First-principles data

B* on Rh(100) by rev-vdW-DF2 → d_min(B–Rh), adsorbate B to surface Rh 2.04 Å